With r2SCAN+rVV10, we obtain for a neutral vacancy on the P sublattice (V_P) (site 3 of 3) in GaAlNP (Cm) (36-atom host supercell, chemical potentials taken from the elemental phases) an energy of formation of 3.00 eV.
With EAM (force field), we obtain for the Ta-W-Mo compound Ta2W2Mo (R-3m) a mean atomic volume of 16.6 Å^3/atom.